Computed values

the gas-phase dissociative electron attachment e⁻ + APTES → CH3CH2OSi(O)(OCH2CH3)CH2CH2CH2NH2⁻ + C2H5 (parent molecule: (3-aminopropyl)triethoxysilane) was studied in B2GP-PLYP-D3(BJ)//ωB97X-D3(BJ) (remark: not checked against measurements), where its thermochemical threshold at 0 K equals 0.39 eV.